Computed values

Calculations on tetragonal Cu2GeO4 in P42/mcm with r2SCAN+U yield a ΔEf of -1.19 eV atom⁻¹.